Calculated properties

Within N12, the neutral point defect In_La in tetragonal La2Pt3Zn4In [P-4m2, no. 115] (30-site supercell, all Δμ = 0 relative to the elemental phases) (remark: doubtful: it includes the strain energy of another functional's geometry) is found to have a formation enthalpy of 2.4 eV. Within DFT (r2SCAN), the neutral point defect Sr_i in tetragonal SrMgPd2Ga [I-4m2, no. 119] (25-site supercell, all Δμ = 0 relative to the elemental phases) is found to have a formation enthalpy of 2.6 eV. The neutral point defect Vac_Rh in cubic V6RhGa [Pm-3, no. 200] (32-site supercell, all Δμ = 0 relative to the elemental phases) was studied in r2SCAN+SOC, where its formation enthalpy equals 4.8 eV. Within hybrid DFT (HSE06), a neutral Se-on-S antisite (site 2 of 4) in a sheet of Hf5S8Se2 (30-atom cell, from the pure elements) (remark: doubtful: it includes the strain energy of another functional's geometry) is found to have a formation enthalpy of 0.3 eV. Within DFT (r2SCAN), the neutral point defect V_P (next to 4 Al) in orthorhombic InAl5P6 [C222, no. 21] (24-site supercell, all Δμ = 0 relative to the elemental phases) is found to have a formation enthalpy of 4.6 eV. The neutral point defect Ag_Au (site 2 of 3) in tetragonal Ba2Au4AgSi3 [P-4m2, no. 115] (30-site supercell, all Δμ = 0 relative to the elemental phases) was studied in DFT-PBEsol, where its formation enthalpy equals 0.5 eV. Within mBEEF, the neutral point defect Li_i in orthorhombic Ge3Si13 [Pmm2, no. 25] (Ge-rich environment, 32 atoms per supercell) (remark: doubtful: it includes the strain energy of another functional's geometry) is found to have a formation enthalpy of 0.4 eV. A neutral Sc vacancy (next to 4 Cu and 8 Sc) in Sc5Cu2 [C2/c] (28-atom cell, Sc-rich) was studied in hybrid DFT (HSE06) (remark: doubtful: it includes the strain energy of another functional's geometry), where its formation enthalpy equals 1.7 eV. Within rev-vdW-DF2, a neutral Ta-on-Mo antisite in TaMoS4 [P-6m2] (24-atom cell, from the pure elements) is found to have a formation enthalpy of -0.5 eV. The neutral point defect Ir_Mg in cubic MgFeIr2 [Fm-3m, no. 225] (32-site supercell, all Δμ = 0 relative to the elemental phases) was studied in DFT (r2SCAN), where its formation enthalpy equals 1.6 eV. The neutral point defect V_P (4-fold site) in orthorhombic K2P3 [Fmmm, no. 69] (P-rich environment, 30 atoms per supercell) was studied in hybrid DFT (HSE06), where its formation enthalpy equals 1.1 eV. The neutral point defect Ag_V in tetragonal VAgAl2 [P4/mmm, no. 123] (32-site supercell, all Δμ = 0 relative to the elemental phases) was studied in DFT-PBEsol, where its formation enthalpy equals 0.7 eV. Within DFT (LDA), the neutral point defect Nb_Au in orthorhombic Nb2RhAu2 [Immm, no. 71] (35-site supercell, all Δμ = 0 relative to the elemental phases) (remark: doubtful: it includes the strain energy of another functional's geometry) is found to have a formation enthalpy of 0.5 eV. The neutral point defect V_Mn (next to 2 Co, 1 Fe, 3 Mn and 6 Ni) in monoclinic Mn2Fe3Co2Ni3 [Pm, no. 6] (30-site supercell, all Δμ = 0 relative to the elemental phases) was studied in PET-OMat-S (machine-learned potential), where its formation enthalpy equals 1.6 eV. Within MACE-MPA-0 (machine-learned potential), a neutral O interstitial in SrAu4ZnIn [I-4m2] (28-atom cell, from the pure elements) is found to have a formation enthalpy of -1.3 eV. Within DFT (r2SCAN), the neutral point defect H_i in hexagonal AgCu6In [P-6m2, no. 187] (24-site supercell, all Δμ = 0 relative to the elemental phases) is found to have a formation enthalpy of 0.4 eV. The neutral point defect Cd_i in tetragonal Cd4OF6 [P4_2/nmc, no. 137] (44-site supercell, all Δμ = 0 relative to the elemental phases) was studied in vdW-DF (remark: doubtful: it includes the strain energy of another functional's geometry), where its formation enthalpy equals 2.6 eV. The neutral point defect V_Al in antiperovskite Sm3AlC (40-site supercell, all Δμ = 0 relative to the elemental phases) was studied in MACE-MPA-0 (machine-learned potential), where its formation enthalpy equals 2.2 eV. Within PET-OMat-S (machine-learned potential), the neutral point defect V_As (site 5 of 5) in orthorhombic In4Ga2PAs5 [Pmm2, no. 25] (24-site supercell, all Δμ = 0 relative to the elemental phases) is found to have a formation enthalpy of 2.2 eV. Within r2SCAN+rVV10+SOC, a neutral C-on-N antisite (site 1 of 2) in Zr8Al2C3N3 [P-3m1] (48-atom cell, from the pure elements) (remark: doubtful: it includes the strain energy of another functional's geometry) is found to have a formation enthalpy of 1.6 eV. Within DFT-PBEsol, the neutral point defect V_C (site 1 of 4) in trigonal Ge7SiC4 [P3m1, no. 156] (36-site supercell, all Δμ = 0 relative to the elemental phases) is found to have a formation enthalpy of -3.5 eV. The neutral point defect V_Bi (6-fold site) in rhombohedral Bi4As3 [R-3m, no. 166] (Bi-rich environment, 28 atoms per supercell) was studied in r2SCAN+D4+SOC (remark: doubtful: it includes the strain energy of another functional's geometry), where its formation enthalpy equals 0.2 eV. The neutral point defect V_Ag (3-fold site) in monoclinic Ag5PS4Cl2 [Cm, no. 8] (36-site supercell, all Δμ = 0 relative to the elemental phases) was studied in DFT-PBEsol, where its formation enthalpy equals 0.7 eV. Within DFT (r2SCAN), a neutral In vacancy (next to 1 In and 3 Te) in InGaSTe [Pm] (32-atom cell, from the pure elements) (remark: doubtful: it includes the strain energy of another functional's geometry) is found to have a formation enthalpy of 2.5 eV.